Calculated properties

hexagonal Ba3Sr3As2P4(10-10) surface in P-62m, #189, Ba termination above 2 P, from the bulk band edges
functional: HSE06
CBM depth below vacuum: 1.71 eV

BaSrSn in Pnma, (101) surface, ending in BaSn over Ba, from the bulk band edges
functional: r2SCAN
CBM depth below vacuum: 2.27 eV

BaCu(PO4)F in P212121, (100) surface, ending in O over O, from the bulk band edges
functional: r2SCAN
CBM depth below vacuum: 5.08 eV

Pt3V2S8 in Pbam, (100) surface, ending in S over Pt, S, S, V and S, from the bulk band edges
functional: HSE06
CBM depth below vacuum: 4.66 eV

monoclinic CuGaTeS(11-1) surface in Cc, #9, Te termination above Ga, from the bulk band edges
functional: r2SCAN
CBM depth below vacuum: 3.92 eV

triclinic ordered Ba2SiTe2.5Se1.5(100) surface in P1, #1, a half-occupied layer of Se termination above Ba2SiTe2, from the bulk band edges
functional: r2SCAN+rVV10
CBM depth below vacuum: 3.58 eV

monoclinic palladium phosphide PdP2(110) surface in C2/c, #15, a half-occupied layer of P termination above Pd, from the bulk band edges
functional: HSE06
CBM depth below vacuum: 3.95 eV

cubic copper nitride Cu3N(210) surface in Pm-3m, #221, Cu2N termination above Cu, from the bulk band edges
functional: HSE06
CBM depth below vacuum: 4.16 eV

triclinic ordered In0.25Ga1.75O3(110) surface in P-1, #2, 3 O termination above InGa3O5, from the bulk band edges
functional: r2SCAN
CBM depth below vacuum: 4.27 eV

orthorhombic magnesium iron oxide Mg3Fe2O7(100) surface in Cmc21, #36, MgO termination above O, from the bulk band edges
functional: r2SCAN+U
CBM depth below vacuum: 4.63 eV

cubic rubidium samarium fluoride RbSm3F10(111) surface in Fm-3m, #225, 3 F termination above 3 F and RbSm3, from the bulk band edges
functional: HSE06
remark: 4f levels left out
CBM depth below vacuum: 0.81 eV

orthorhombic magnesium niobium oxide Mg3Nb2O8(010) surface in Cmce, #64, a half-occupied layer of MgO2 termination above 2 O, from the bulk band edges
functional: r2SCAN
CBM depth below vacuum: 2.71 eV

orthorhombic cesium thallium bromide Cs2TlBr5(101) surface in Pnma, #62, 2 Br termination above Cs, TlBr (out of CsTlBr), Cs (out of CsTlBr), Br and 2 Br, from the bulk band edges
functional: HSE06
CBM depth below vacuum: 4.07 eV

Sn2Se3 in Pnma, (001) surface, ending in Se over Sn, from the bulk band edges
functional: HSE06
CBM depth below vacuum: 4.68 eV

Cs2PtH6 in Fm-3m, (110) surface, ending in 2 H over Cs2PtH2, from the bulk band edges
functional: HSE06
CBM depth below vacuum: 1.26 eV

monoclinic ordered Cd0.5Zn0.5Te0.75Se0.25(11-1) surface in C2, #5, Se termination above CdZn, from the bulk band edges
functional: r2SCAN+rVV10
CBM depth below vacuum: 4.19 eV